Simulation summary

r2SCAN+rVV10//rev-vdW-DF2 predicts that the reaction MoCp2Cl2* → MoCpCl2* + (Cp)* on Mo(110) precovered with 14.3 Al per nm² (supercell area of 1.75 nm²) (remark: the same calculation in rev-vdW-DF2 missed its lab check on clean surfaces' barriers; the clean surface's value is doubtful; the clean surface was searched harder than the layer; only an estimate, as no saddle converged; it binds differently on the clean surface) has an ETS(covered) − ETS(clean), both relative to the gas phase of 2.59 eV.
r2SCAN+rVV10 gives the etch step (*O)2SiF2 + CF3(g) → (*O)SiF2(CF3) + *O• (CF3• breaking the Si-O back bond, from the Si side; once the site has reacted with 1 HF) on (101) surface of α-cristobalite SiO2 with 4.9 fluorine atoms per square nanometer (cell area 1.63 nm²) an E_HOMO − E_vac of the slab before reaction of -9.26 eV, an energy of the lowest unoccupied state of the initial slab, referenced to vacuum of -2.27 eV and a change in outward dipole moment per cell from the initial surface to the transition state of -0.32 e Å.
hybrid DFT (HSE06) predicts that N on O's site near the interface of SiO2 on Si(001) (0.3 Å into the Si from interface 2, at a site bonded to 2 Si) (remark: one site in one model; this method missed its lab check) has a vertical transition level relative to the Si valence band maximum, q = 0 → -1 of 0.45 eV, a lattice relaxation energy following the vertical 0 → -1 transition of 0.11 eV, a vertical transition level relative to the Si valence band maximum, q = -1 → 0 of 0.25 eV, a lattice relaxation energy following the vertical -1 → 0 transition of 0.09 eV and an offset ΔQ of the potential energy minima in the configuration coordinate diagram, 0/-1 of 1.1 amu^½ Å.
HSE06 ΔSCF on HSE06+D3(BJ) geometries gives an Al atom (bonded to 5 O at 1.83 to 1.99 Å; 1.8 Å from the defect's centre; 2.2 Å into the amorphous Al2O3 from the interface) at an O dangling bond (backed by one Al) (charge -1; 1.4 Å into the amorphous Al2O3 from the interface) in a stack of a-Al2O3 on monolayer WSe2 (remark: atoms' shifts narrowly missed their lab check; one small model of the interface; includes a wider rearrangement of the stack; a bond of the stack has broken; the frozen core made Al's shifts 12% off in test molecules) an Al 2p CLS vs. mean BE inside defect-free a-Al2O3 of -0.04 eV.
PBEsol on HSE06 geometries gives Mg_Ga–Zn_Ga in GaP (charge -1, spin 1/2, about Cs symmetry, nucleus: P with 3 Ga at 2.34 to 2.36 Å and 1 Zn at 2.40 Å, 3.68 Å from the atom with the most spin) (remark: probably depends on the cell's size; the isotropic part lacks core polarization; in a test radical the isotropic part was over 25% off the all-electron value) an isotropic ³¹P hyperfine coupling constant of 63.0 MHz and an axial hyperfine parameter b of phosphorus-31 (with A∥ = a + 2b) of 38.1 MHz.
RPBE predicts that off-center N on Si's site in HfSi2 (Cmcm) (the 4c Si site whose nearest neighbor is Si at 2.58 Å) (remark: not checked against measurements; only metastable, as the same atoms are lower as a pair) has a relative formation energy of N (most stable site = 0) under extreme Hf-rich conditions, at which a native defect forms at no energy cost of 1.16 eV, a relative formation energy of N (most stable site = 0) under extreme Si-rich conditions, at which a native defect forms at no energy cost of 2.44 eV and a defect formation energy relative to the lowest-energy N site, with chemical potentials halfway between their extremes of 1.16 eV.
DD-r2SCAN gives B_Mg–Na_Mg in MgO (lowest-energy structure taken separately for each charge) (remark: the supercell may bias an open shell's anisotropy; not checked against measurements) a lower bound over defect orientations of the formation energy change per unit tensile biaxial strain in the (001) plane, charge -1, Fermi level at VBM of -104 meV/%, a max. slope of formation energy vs. (001) biaxial tensile strain across orientational variants of the defect, q = -1, EF = VBM of -95 meV/%, a rate of change of the formation energy with uniaxial-stress tensile strain along [110], q = -1, Fermi energy at the valence band edge, lowest value over orientations of -90 meV/% and a max ∂E_form/∂ε for [110] uniaxial stress, tension positive, maximum taken over orientations, charge state q = -1, εF = VBM of 1 meV/%.
RPBE on rescaled r2SCAN geometries predicts that an extra Cl atom in amorphous Mo2C (in one cell, at the most stable site, with nearby atoms Mo 2.34, Mo 2.41, Mo 2.44, Mo 2.54, Mo 2.70, Mo 2.95, Mo 2.99 Å away, without zero-point energy) (remark: not checked against measurements; the glass itself settled at a site, which makes this unsure; a most stable site has a host atom moved to another place, and a lower one may have been missed; a learned potential made the glass) has a dissolution energy per atom from gaseous Cl2 at the most stable site of 1.62 eV.